DFT results

Compound, Theory, Remark, Result
melt-quenched amorphous Ta56Ni24Ti20, r2SCAN meta-GGA, a learned potential made the glass, gravimetric density 12.78 g cm⁻³; mean number of nearest neighbours 12.5; mean bond length 2.860 Å; formation energy -0.0166 eV/atom
amorphous Hf86Ti9La5 oxide, r2SCAN+rVV10, a learned potential made the glass, gravimetric density 8.934 g cm⁻³; elastic modulus (E) 143 GPa; average cation coordination 6.51; mean bond length 2.126 Å; formation energy -3.70 eV/atom
glassy Ge38Sb27Te35, r2SCAN+rVV10, a learned potential made the glass, gravimetric density 5.683 g cm⁻³; elastic modulus (E) 33.1 GPa; mean number of nearest neighbours 3.12; mean bond length 2.721 Å; formation energy 0.0946 eV/atom
melt-quenched amorphous Fe38B28Co22Nb12, r2SCAN meta-GGA, a learned potential made the glass, gravimetric density 7.615 g cm⁻³; mean number of nearest neighbours 11.9; mean bond length 2.461 Å; formation energy -0.0484 eV/atom
amorphous Co53Fe36Nb11, r2SCAN meta-GGA, a learned potential made the glass, gravimetric density 8.445 g cm⁻³; mean number of nearest neighbours 12.7; mean bond length 2.598 Å; formation energy 0.0690 eV/atom
glassy 74.6ZrO2-21.8SiO2-3.6Al2O3 (mol%), r2SCAN+rVV10, a learned potential made the glass, gravimetric density 4.736 g cm⁻³; elastic modulus (E) 126 GPa; average cation coordination 5.81; mean bond length 2.043 Å; formation energy -3.47 eV/atom
melt-quenched amorphous Co40Fe40Zr20, r2SCAN meta-GGA, a learned potential made the glass, gravimetric density 7.839 g cm⁻³; mean number of nearest neighbours 12.5; mean bond length 2.684 Å; formation energy -0.0221 eV/atom
glassy 34.2Ta2O5-48.3TiO2-17.4SiO2 (mol%), r2SCAN+rVV10, a learned potential made the glass, gravimetric density 5.841 g cm⁻³; elastic modulus (E) 102 GPa; average cation coordination 5.39; mean bond length 1.908 Å; formation energy -3.10 eV/atom
glassy Ge42Sb20Te38, r2SCAN+rVV10, a learned potential made the glass, gravimetric density 5.649 g cm⁻³; elastic modulus (E) 33.1 GPa; mean number of nearest neighbours 3.11; mean bond length 2.700 Å; formation energy 0.0851 eV/atom
amorphous Ga52Sn29Si19 oxide, r2SCAN+rVV10, a learned potential made the glass, gravimetric density 5.009 g cm⁻³; elastic modulus (E) 107 GPa; average cation coordination 4.83; mean bond length 1.911 Å; formation energy -2.08 eV/atom
glassy 53.8Ta2O5-46.2ZrO2 (mol%), r2SCAN+rVV10, a learned potential made the glass, gravimetric density 7.118 g cm⁻³; elastic modulus (E) 108 GPa; average cation coordination 5.94; mean bond length 2.022 Å; formation energy -3.20 eV/atom
amorphous Ta78Hf13Si9 oxide, r2SCAN+rVV10, a learned potential made the glass, gravimetric density 7.049 g cm⁻³; elastic modulus (E) 87.7 GPa; average cation coordination 5.47; mean bond length 1.948 Å; formation energy -3.09 eV/atom
melt-quenched amorphous Co67Ta19B14, r2SCAN meta-GGA, a learned potential made the glass, gravimetric density 11.05 g cm⁻³; mean number of nearest neighbours 12.2; mean bond length 2.522 Å; formation energy -0.0119 eV/atom
amorphous Si55Al32La13 oxynitride with 28% N, r2SCAN+rVV10, a learned potential made the glass, gravimetric density 3.423 g cm⁻³; elastic modulus (E) 126 GPa; average cation coordination 4.51; mean bond length 1.907 Å; formation energy -2.58 eV/atom
glassy 60.6SiO2-14.3Y2O3-25.1TiO2 (mol%), r2SCAN+rVV10, a learned potential made the glass, gravimetric density 3.422 g cm⁻³; elastic modulus (E) 85.0 GPa; average cation coordination 4.94; mean bond length 1.927 Å; formation energy -3.24 eV/atom
amorphous Zr50Y31Al19 oxide, r2SCAN+rVV10, a learned potential made the glass, gravimetric density 5.014 g cm⁻³; elastic modulus (E) 131 GPa; average cation coordination 6.09; mean bond length 2.145 Å; formation energy -3.65 eV/atom
amorphous Fe76B24, r2SCAN meta-GGA, a learned potential made the glass, gravimetric density 7.269 g cm⁻³; mean number of nearest neighbours 12.1; mean bond length 2.450 Å; formation energy 0.00625 eV/atom
glassy 38.9B2O3-61.1SiO2 (mol%), r2SCAN+rVV10, a learned potential made the glass, gravimetric density 2.061 g cm⁻³; elastic modulus (E) 39.8 GPa; average cation coordination 3.44; mean bond length 1.495 Å; formation energy -2.73 eV/atom
glassy Ge32Te68, r2SCAN+rVV10, a learned potential made the glass, gravimetric density 5.458 g cm⁻³; elastic modulus (E) 22.0 GPa; mean number of nearest neighbours 2.74; mean bond length 2.696 Å; formation energy 0.0617 eV/atom
glassy 57.1SiO2-37CaO-5.8La2O3 (mol%), r2SCAN+rVV10, a learned potential made the glass, gravimetric density 3.245 g cm⁻³; elastic modulus (E) 76.3 GPa; average cation coordination 5.18; mean bond length 2.092 Å; formation energy -3.24 eV/atom
glassy 57.3BaO-28Nb2O5-5.3La2O3-9.3SiO2 (mol%), r2SCAN+rVV10, a learned potential made the glass, gravimetric density 4.935 g cm⁻³; elastic modulus (E) 51.3 GPa; average cation coordination 6.37; mean bond length 2.413 Å; formation energy -3.18 eV/atom
glassy Ge22Sb22Se34Te22, r2SCAN+rVV10, a learned potential made the glass, gravimetric density 5.227 g cm⁻³; elastic modulus (E) 20.6 GPa; mean number of nearest neighbours 2.74; mean bond length 2.644 Å; formation energy -0.0864 eV/atom
melt-quenched amorphous Mo60Y24Ti16, r2SCAN meta-GGA, a learned potential made the glass, gravimetric density 7.289 g cm⁻³; mean number of nearest neighbours 12.5; mean bond length 3.043 Å; formation energy 0.271 eV/atom
amorphous As39Sb24Se37, r2SCAN+rVV10, a learned potential made the glass, gravimetric density 5.084 g cm⁻³; elastic modulus (E) 21.6 GPa; mean number of nearest neighbours 2.69; mean bond length 2.577 Å; formation energy -0.0255 eV/atom
glassy 83.2HfO2-11.6TiO2-5.3Al2O3 (mol%), r2SCAN+rVV10, a learned potential made the glass, gravimetric density 8.345 g cm⁻³; elastic modulus (E) 140 GPa; average cation coordination 6.11; mean bond length 2.064 Å; formation energy -3.63 eV/atom
glassy 49.3Ta2O5-50.7ZrO2 (mol%), r2SCAN+rVV10, a learned potential made the glass, gravimetric density 7.170 g cm⁻³; elastic modulus (E) 111 GPa; average cation coordination 5.98; mean bond length 2.027 Å; formation energy -3.22 eV/atom
glassy Ge17As6Se57Te20, r2SCAN+rVV10, a learned potential made the glass, gravimetric density 4.533 g cm⁻³; elastic modulus (E) 14.9 GPa; mean number of nearest neighbours 2.41; mean bond length 2.457 Å; formation energy -0.0788 eV/atom
amorphous Hf52Sc48 oxynitride with 29% N, r2SCAN+rVV10, a learned potential made the glass, gravimetric density 7.168 g cm⁻³; elastic modulus (E) 147 GPa; average cation coordination 5.82; mean bond length 2.122 Å; formation energy -3.15 eV/atom
glassy 51.6In2O3-38.7ZnO-9.7Ga2O3 (mol%), r2SCAN+rVV10, a learned potential made the glass, gravimetric density 6.527 g cm⁻³; elastic modulus (E) 107 GPa; average cation coordination 5.17; mean bond length 2.097 Å; formation energy -1.76 eV/atom
glassy 60HfO2-21SrO-10TiO2-9ZrO2 (mol%), r2SCAN+rVV10, a learned potential made the glass, gravimetric density 7.384 g cm⁻³; elastic modulus (E) 115 GPa; average cation coordination 6.29; mean bond length 2.201 Å; formation energy -3.64 eV/atom
glassy 81ZrO2-19Al2O3 (mol%), r2SCAN+rVV10, a learned potential made the glass, gravimetric density 4.888 g cm⁻³; elastic modulus (E) 139 GPa; average cation coordination 5.96; mean bond length 2.055 Å; formation energy -3.51 eV/atom
amorphous Si49Hf31Al20 oxynitride with 25% N, r2SCAN+rVV10, a learned potential made the glass, gravimetric density 5.050 g cm⁻³; elastic modulus (E) 133 GPa; average cation coordination 4.69; mean bond length 1.876 Å; formation energy -2.70 eV/atom